Relaxed structures from a DFT study of these cases:
- the reaction Cu* + Cl* + Hacnac(g) → Cu(acnac)* + HCl(g) (acnac = 4-iminopent-2-en-2-olate) at a top Cu atom (originally bonded to 4 Cl) on CuCl2(001)
- the reaction Cu(acnac)* + Cl* → Cu vacancy + CuCl(acnac)(g) (acnac = 4-iminopent-2-en-2-olate) at a top Cu atom (originally bonded to 4 Cl) on CuCl2(001)
- the reaction Cu* + 2 Cl* → Cu vacancy + CuCl2(g) at a top Cu atom (originally bonded to 4 Cl) on CuCl2(001)
- the reaction Cu* + 2 Cl* + Hacnac(g) → Cu vacancy + CuCl(acnac)(g) + HCl(g) (acnac = 4-iminopent-2-en-2-olate) at a top Cu atom (originally bonded to 4 Cl) on CuCl2(001)
- the etch reaction CuCl2(s) + Hacnac(g) → CuCl(acnac)(g) + HCl(g) (acnac = 4-iminopent-2-en-2-olate) of bulk CuCl2 (C2/m)
- a top Cu atom (originally bonded to 4 Cl) carrying 1 acnac (the surface has 1 Cl fewer; acnac = 4-iminopent-2-en-2-olate) on CuCl2(001)

They can include metastable forms and reference structures, such as a clean host or a free molecule. Learned potentials proposed many of the starting structures, and made any amorphous part.

A slab (C5Cl59Cu30H8NO, net moment 30 μB), relaxed in r2SCAN+rVV10 with the first 30 atoms held:
104
Lattice="13.0369 0 0 -2.5868 12.7777 0 0 0 27.5" pbc="T T F"
Cl 9.778 0.508 6
Cl 6.129 1.36 6
Cl 2.48 2.212 6.001
Cl 11.868 3.064 6
Cl 8.219 3.916 6
Cl 4.57 4.767 6.001
Cl 0.921 5.619 6
Cl 10.309 6.471 6
Cl 6.66 7.323 6.001
Cl 3.011 8.175 6
Cl -0.638 9.027 6
Cl 8.75 9.879 6
Cl 5.101 10.73 6
Cl 1.452 11.582 6
Cl -2.197 12.434 6.001
Cu 4.473 0.582 7.36
Cu 0.824 1.434 7.36
Cu 10.212 2.286 7.36
Cu 6.563 3.138 7.36
Cu 2.914 3.989 7.36
Cu -0.735 4.841 7.36
Cu 8.653 5.693 7.36
Cu 5.004 6.545 7.36
Cu 1.355 7.397 7.36
Cu 10.743 8.249 7.36
Cu 7.094 9.1 7.36
Cu 3.445 9.952 7.36
Cu -0.204 10.804 7.36
Cu 9.184 11.656 7.36
Cu 5.535 12.508 7.36
Cl 12.202 0.662 8.714
Cl 8.559 1.502 8.722
Cl 4.906 2.357 8.718
Cl 1.258 3.211 8.72
Cl 10.645 4.064 8.719
Cl 6.998 4.912 8.714
Cl 3.344 5.768 8.714
Cl -0.3 6.619 8.72
Cl 9.083 7.476 8.717
Cl 5.446 8.318 8.723
Cl 1.791 9.173 8.72
Cl -1.858 10.027 8.716
Cl 7.533 10.875 8.724
Cl 3.884 11.727 8.723
Cl 0.23 12.582 8.719
Cl 4.856 0.228 11.718
Cl 1.228 1.16 11.748
Cl 10.581 1.989 11.733
Cl 6.957 2.763 11.708
Cl 8.952 5.44 11.714
Cl 5.432 6.088 11.735
Cl 11.079 7.947 11.725
Cl 0.18 10.472 11.743
Cl 9.682 11.401 11.659
Cl 3.305 3.676 11.775
Cl -0.378 4.545 11.751
Cl 1.764 7.057 11.789
Cl 3.819 9.627 11.786
Cl 5.992 12.1 11.797
Cl 7.366 8.838 12.037
Cu 7.121 4.741 12.889
Cu 7.923 10.707 12.909
Cu 5.237 2.057 13.03
Cu 9.25 7.319 12.958
Cu 4.16 11.466 13.013
Cu 12.601 0.366 13.084
Cu 8.895 1.243 13.051
Cu 1.641 2.941 13.12
Cu 10.991 3.781 13.099
Cu 3.838 5.485 13.147
Cu 0.081 6.297 13.131
Cu 2.186 8.838 13.124
Cu -1.516 9.721 13.069
Cu 0.565 12.278 13.06
Cl 7.253 0.419 14.4
Cl 3.625 1.248 14.438
Cl 5.714 3.776 14.431
Cl 9.859 8.972 14.425
Cl -1.065 11.492 14.449
Cl 8.309 12.286 14.421
Cl -0.028 2.123 14.464
Cl 9.361 2.966 14.455
Cl 2.103 4.713 14.471
Cl 11.444 5.537 14.468
Cl 7.76 6.314 14.476
Cl 0.52 8.084 14.48
Cl 2.59 10.649 14.478
Cl 4.278 7.189 14.643
Cu 6.34 7.955 15.375
H 4.626 9.792 15.6
N 5.574 9.598 15.909
O 7.778 8.118 16.601
H 4.187 11.57 16.789
C 5.999 10.397 16.864
H 5.654 12.482 17.173
H 10.167 9.046 17.344
C 5.133 11.535 17.323
C 8.051 9.12 17.351
C 7.236 10.231 17.512
C 9.357 9.017 18.077
H 7.546 10.996 18.209
H 4.939 11.434 18.392
H 9.419 8.053 18.583
H 9.49 9.824 18.792

A slab (C5Cl59Cu30H8NO, net moment 30 μB), relaxed in r2SCAN+rVV10 with the first 30 atoms held:
104
Lattice="13.0369 0 0 -2.5868 12.7777 0 0 0 27.5" pbc="T T F"
Cl 9.778 0.508 6
Cl 6.129 1.36 6
Cl 2.48 2.212 6.001
Cl 11.868 3.064 6
Cl 8.219 3.916 6
Cl 4.57 4.767 6.001
Cl 0.921 5.619 6
Cl 10.309 6.471 6
Cl 6.66 7.323 6.001
Cl 3.011 8.175 6
Cl -0.638 9.027 6
Cl 8.75 9.879 6
Cl 5.101 10.73 6
Cl 1.452 11.582 6
Cl -2.197 12.434 6.001
Cu 4.473 0.582 7.36
Cu 0.824 1.434 7.36
Cu 10.212 2.286 7.36
Cu 6.563 3.138 7.36
Cu 2.914 3.989 7.36
Cu -0.735 4.841 7.36
Cu 8.653 5.693 7.36
Cu 5.004 6.545 7.36
Cu 1.355 7.397 7.36
Cu 10.743 8.249 7.36
Cu 7.094 9.1 7.36
Cu 3.445 9.952 7.36
Cu -0.204 10.804 7.36
Cu 9.184 11.656 7.36
Cu 5.535 12.508 7.36
Cl 12.206 0.656 8.721
Cl 8.555 1.509 8.719
Cl 4.909 2.358 8.718
Cl 1.25 3.215 8.711
Cl 10.644 4.064 8.719
Cl 6.992 4.916 8.721
Cl 3.357 5.763 8.729
Cl -0.299 6.617 8.719
Cl 9.092 7.466 8.719
Cl 5.444 8.314 8.727
Cl 1.784 9.175 8.714
Cl -1.858 10.026 8.719
Cl 7.528 10.878 8.717
Cl 3.874 11.737 8.71
Cl 0.229 12.583 8.719
Cl 3.255 3.566 11.632
Cl 3.71 9.774 11.625
Cl 10.584 1.985 11.747
Cl -0.348 4.506 11.728
Cl 1.777 7.044 11.684
Cl 5.939 12.194 11.734
Cl 4.837 0.302 11.767
Cl 1.199 1.08 11.77
Cl 6.901 2.888 11.772
Cl 8.95 5.432 11.783
Cl 11.21 7.898 11.773
Cl 7.669 8.717 11.784
Cl 0.19 10.49 11.754
Cl 9.601 11.311 11.784
Cu 3.508 5.424 12.77
Cu 0.052 6.316 13.037
Cl 5.014 6.95 13.036
Cu 9.283 7.338 12.974
Cu 2.13 8.929 12.967
Cu 12.578 0.321 13.124
Cu 8.967 1.161 13.121
Cu 1.648 2.877 13.103
Cu 11.052 3.736 13.118
Cu -1.512 9.738 13.075
Cu 7.881 10.501 13.103
Cu 4.372 11.317 13.146
Cu 0.609 12.282 13.111
Cu 5.307 2.035 13.157
Cu 7.426 4.562 13.217
Cl 0.617 8.035 14.422
Cl 7.29 0.4 14.458
Cl 3.632 1.262 14.499
Cl -0.011 2.119 14.476
Cl 9.377 2.968 14.471
Cl 2.138 4.683 14.455
Cl 11.51 5.503 14.466
Cl 9.928 8.924 14.479
Cl 6.173 9.885 14.461
Cl 2.657 10.563 14.474
Cl -1.012 11.463 14.49
Cl 8.32 12.336 14.454
Cl 5.771 3.776 14.55
Cl 7.911 6.306 14.63
Cu 5.843 7.466 15.114
H 3.362 6.904 15.428
N 4.127 7.34 15.936
O 6.69 7.947 16.747
H 1.806 7.016 17.029
C 3.781 7.865 17.084
H 1.865 8.767 17.221
C 2.345 7.829 17.514
C 6.103 8.488 17.737
C 4.718 8.488 17.938
H 7.488 10.005 18.233
H 2.263 7.73 18.595
C 7.012 9.154 18.725
H 4.341 8.966 18.831
H 7.806 8.463 19.01
H 6.48 9.497 19.608

A slab (C5Cl59Cu30H8NO, net moment 2 μB), relaxed in r2SCAN+rVV10 with the first 30 atoms held:
104
Lattice="13.0369 0 0 -2.5868 12.7777 0 0 0 27.5" pbc="T T F"
Cl 9.778 0.508 6
Cl 6.129 1.36 6
Cl 2.48 2.212 6.001
Cl 11.868 3.064 6
Cl 8.219 3.916 6
Cl 4.57 4.767 6.001
Cl 0.921 5.619 6
Cl 10.309 6.471 6
Cl 6.66 7.323 6.001
Cl 3.011 8.175 6
Cl -0.638 9.027 6
Cl 8.75 9.879 6
Cl 5.101 10.73 6
Cl 1.452 11.582 6
Cl -2.197 12.434 6.001
Cu 4.473 0.582 7.36
Cu 0.824 1.434 7.36
Cu 10.212 2.286 7.36
Cu 6.563 3.138 7.36
Cu 2.914 3.989 7.36
Cu -0.735 4.841 7.36
Cu 8.653 5.693 7.36
Cu 5.004 6.545 7.36
Cu 1.355 7.397 7.36
Cu 10.743 8.249 7.36
Cu 7.094 9.1 7.36
Cu 3.445 9.952 7.36
Cu -0.204 10.804 7.36
Cu 9.184 11.656 7.36
Cu 5.535 12.508 7.36
Cl 12.21 0.646 8.727
Cl 8.563 1.504 8.72
Cl 4.913 2.36 8.718
Cl 1.259 3.207 8.716
Cl 10.648 4.055 8.723
Cl 7.008 4.906 8.715
Cl 3.345 5.768 8.712
Cl -0.302 6.624 8.717
Cl 9.091 7.469 8.722
Cl 5.444 8.314 8.722
Cl 1.78 9.181 8.711
Cl -1.859 10.026 8.723
Cl 7.541 10.872 8.73
Cl 3.881 11.733 8.713
Cl 0.229 12.578 8.721
Cl 3.419 3.546 11.635
Cl 3.8 9.695 11.629
Cl 4.915 0.206 11.741
Cl 1.253 0.996 11.74
Cl 10.709 1.896 11.749
Cl 7.077 2.706 11.748
Cl -0.288 4.498 11.695
Cl 5.639 5.965 11.652
Cl 1.803 7.056 11.665
Cl 5.989 12.174 11.739
Cl 9.115 5.378 11.759
Cl 11.114 7.956 11.806
Cl 0.174 10.469 11.779
Cl 9.422 11.173 12.144
Cu 3.898 5.421 12.901
Cl 6.988 8.942 12.89
Cu 8.971 1.2 13.046
Cu 1.759 2.86 12.995
Cu 7.305 4.684 12.953
Cu 4.279 11.413 13.001
Cu 5.351 2.01 13.059
Cu 11.123 3.697 13.082
Cu 0.217 6.235 13.073
Cu 2.309 8.8 13.056
Cu 0.671 12.235 13.115
Cu 12.669 0.332 13.182
Cu 9.62 7.049 13.234
Cu -1.416 9.672 13.201
Cu 8.044 10.581 13.96
Cl 2.225 4.679 14.296
Cl 4.2 7.227 14.265
Cl 0.159 2.173 14.436
Cl 5.814 3.767 14.437
Cl 11.597 5.473 14.449
Cl 0.649 8.018 14.427
Cl 7.409 0.311 14.473
Cl 3.737 1.224 14.46
Cl 9.497 2.899 14.459
Cl 2.769 10.549 14.46
Cl 8.042 6.161 14.597
Cl -0.91 11.433 14.559
Cl 10.087 8.801 14.674
Cl 8.589 12.558 14.775
Cu 6.254 8.134 14.866
O 6.962 9.862 15.605
H 5.66 6.418 16.579
N 5.975 7.381 16.563
H 6.614 12.315 16.58
C 6.795 10.208 16.863
H 8.169 11.801 17.227
C 7.095 11.615 17.262
C 6.002 7.988 17.71
C 6.35 9.351 17.846
H 6.743 11.799 18.274
H 5.501 6.175 18.762
H 6.26 9.771 18.837
C 5.617 7.241 18.953
H 4.671 7.633 19.331
H 6.367 7.387 19.731

A slab (C5Cl59Cu30H8NO, net moment 30 μB), relaxed in r2SCAN+rVV10 with the first 30 atoms held:
104
Lattice="13.0369 0 0 -2.5868 12.7777 0 0 0 27.5" pbc="T T F"
Cl 9.778 0.508 6
Cl 6.129 1.36 6
Cl 2.48 2.212 6.001
Cl 11.868 3.064 6
Cl 8.219 3.916 6
Cl 4.57 4.767 6.001
Cl 0.921 5.619 6
Cl 10.309 6.471 6
Cl 6.66 7.323 6.001
Cl 3.011 8.175 6
Cl -0.638 9.027 6
Cl 8.75 9.879 6
Cl 5.101 10.73 6
Cl 1.452 11.582 6
Cl -2.197 12.434 6.001
Cu 4.473 0.582 7.36
Cu 0.824 1.434 7.36
Cu 10.212 2.286 7.36
Cu 6.563 3.138 7.36
Cu 2.914 3.989 7.36
Cu -0.735 4.841 7.36
Cu 8.653 5.693 7.36
Cu 5.004 6.545 7.36
Cu 1.355 7.397 7.36
Cu 10.743 8.249 7.36
Cu 7.094 9.1 7.36
Cu 3.445 9.952 7.36
Cu -0.204 10.804 7.36
Cu 9.184 11.656 7.36
Cu 5.535 12.508 7.36
Cl 12.209 0.647 8.727
Cl 8.56 1.508 8.718
Cl 4.907 2.36 8.717
Cl 1.255 3.209 8.719
Cl 10.648 4.062 8.721
Cl 7.005 4.91 8.716
Cl 3.342 5.77 8.712
Cl -0.307 6.622 8.716
Cl 9.086 7.474 8.721
Cl 5.443 8.32 8.723
Cl 1.777 9.182 8.708
Cl -1.861 10.028 8.722
Cl 7.535 10.871 8.729
Cl 3.872 11.74 8.708
Cl 0.227 12.585 8.719
Cl 3.712 9.782 11.602
Cl 4.823 0.304 11.747
Cl 3.323 3.622 11.693
Cl -0.342 4.534 11.712
Cl 5.555 6.029 11.687
Cl 1.749 7.102 11.659
Cl 5.897 12.26 11.714
Cl 1.151 1.059 11.81
Cl 10.643 1.957 11.755
Cl 6.993 2.785 11.773
Cl 9.029 5.433 11.761
Cl 11.066 7.988 11.775
Cl 0.118 10.549 11.753
Cl 9.379 11.23 12.185
Cl 6.878 9.025 12.917
Cu 7.23 4.753 12.99
Cu 3.835 5.491 12.959
Cu 2.24 8.866 13.036
Cu 4.192 11.507 12.976
Cu 8.896 1.253 13.055
Cu 5.278 2.088 13.092
Cu 1.675 2.918 13.067
Cu 11.05 3.755 13.085
Cu 0.167 6.286 13.072
Cu 0.593 12.302 13.122
Cu 12.531 0.408 13.234
Cu 9.582 7.071 13.226
Cu -1.42 9.7 13.174
Cu 8.142 10.521 14.011
Cl 4.104 7.37 14.269
Cl 2.15 4.751 14.356
Cl 0.584 8.083 14.413
Cl 2.666 10.639 14.429
Cl 7.31 0.388 14.465
Cl 3.647 1.291 14.483
Cl 0.06 2.215 14.503
Cl 9.411 2.983 14.453
Cl 5.73 3.849 14.469
Cl 11.541 5.521 14.452
Cl 7.989 6.249 14.621
Cl -0.982 11.468 14.561
Cl 10.127 8.786 14.656
Cl 8.334 12.63 14.751
Cu 6.154 8.276 14.921
O 7.331 9.712 15.675
H 9.632 10.77 16.521
N 5.767 7.58 16.632
H 5.04 6.876 16.681
C 7.807 9.703 16.901
C 8.837 10.723 17.264
H 8.378 11.713 17.305
C 6.36 7.852 17.756
C 7.371 8.837 17.876
H 9.268 10.494 18.235
H 5.18 6.388 18.809
H 7.819 8.95 18.853
C 5.981 7.1 18.998
H 6.851 6.56 19.377
H 5.666 7.796 19.776

A molecule (C5ClCuH8NO, net moment 1 μB), relaxed in r2SCAN+rVV10:
17
C5ClCuH8NO
Cu 0.773 2.239 0.695
Cl 1.18 3.98 1.774
O 0.98 1.403 -0.935
C 0.552 0.231 -1.239
C 0.862 -0.198 -2.642
C -0.143 -0.608 -0.382
C -0.478 -0.294 0.95
C -1.233 -1.324 1.742
N -0.161 0.845 1.517
H 1.943 -0.187 -2.791
H 0.476 -1.191 -2.86
H 0.435 0.522 -3.342
H -0.449 -1.574 -0.759
H -0.652 -2.246 1.804
H -1.452 -0.979 2.751
H -2.172 -1.566 1.241
H -0.461 0.948 2.477
